Computed values

Calculations on interstitial H in the subsurface region of the Si-terminated C49 TiSi2(021) surface (axes a < c < b, 1.2 H atoms/nm², most stable site 2.37 to 4.73 Å deep) with rev-vdW-DF2 (remark: this method missed its lab check on pure metals; the real surface would probably be partly covered by its own adatoms) yield an absorption energy per H atom with respect to H2 gas (negative when exothermic) of 0.87 eV and a ΔE relative to on-surface H of 1.22 eV.